Computed values

formula	space group	case	functional	result
SnSi2C3	Imm2	on the lattice of GeSi2C3	DFT (PBE)	⟨dNN⟩ 1.823 angstrom; mean bond length between the Sn site and its 2 nearest neighbours 2.085 angstrom
Sn2HfBaO7	Imma	on the lattice of BaHfTi2O7	r2SCAN meta-GGA	⟨dNN⟩ 2.050 angstrom; mean bond length between the Sn site and its 6 nearest neighbours 2.022 angstrom
Nb3B4	Immm	-3% biaxial strain in the (001) plane, other dimensions held	DFT (PBE)	⟨dNN⟩ 2.038 angstrom; minimum first-shell distance around Nb 2.341 angstrom; maximum distance from Nb to its first-shell neighbors 2.585 angstrom
CaAu2Si2	I4/mmm	on the lattice of CaNi2Si2	DFT (PBEsol)	⟨dNN⟩ 2.396 angstrom; mean bond length between the Au site and its 4 nearest neighbours 2.385 angstrom
SnGe2	P-6m2	+2% biaxial strain in the (0001) plane, other dimensions held	DFT (PBE)	⟨dNN⟩ 2.597 angstrom; minimum first-shell distance around Ge 2.520 angstrom; maximum distance from Ge to its first-shell neighbors 2.721 angstrom
AlGeSiO6	P2	on the lattice of GaGeSiO6	DFT-LDA	⟨dNN⟩ 1.663 angstrom; mean bond length between the Al site and its 4 nearest neighbours 1.735 angstrom
Bi2S3 (bismuth trisulfide)	-	atomically thin sheet, +1% biaxial strain in its plane	r2SCAN meta-GGA	⟨dNN⟩ 2.789 angstrom; vertical height h between the lowest and highest atoms 6.532 angstrom; minimum first-shell distance around S 2.737 angstrom; maximum distance from S to its first-shell neighbors 2.996 angstrom
BiSbAs2O10	P-1	+2% biaxial strain in the (100) plane, other dimensions held	DFT (PBE)	⟨dNN⟩ 1.809 angstrom; minimum first-shell distance around Bi 2.102 angstrom; maximum distance from Bi to its first-shell neighbors 2.208 angstrom
Sr2FeMoO6 (strontium iron molybdate)	Fm-3m	at 2 GPa	DFT (PBEsol)	⟨dNN⟩ 2.097 angstrom
Mo3W2TaC6	P3m1	+1.5% biaxial strain in the (0001) plane, other dimensions held	r2SCAN meta-GGA	⟨dNN⟩ 2.215 angstrom; minimum first-shell distance around Ta 2.284 angstrom; maximum distance from Ta to its first-shell neighbors 2.287 angstrom
α-Sr3P2O8	R-3m	+1.6% biaxial strain in the (0001) plane, other dimensions held	DFT-LDA	⟨dNN⟩ 1.754 angstrom; minimum first-shell distance around Sr 2.393 angstrom; maximum distance from Sr to its first-shell neighbors 2.751 angstrom
CuPt-ordered In2PAs	-	+1% uniaxial strain along [0001], other dimensions held	DFT (PBE)	⟨dNN⟩ 2.613 angstrom; minimum first-shell distance around P 2.594 angstrom; maximum distance from P to its first-shell neighbors 2.611 angstrom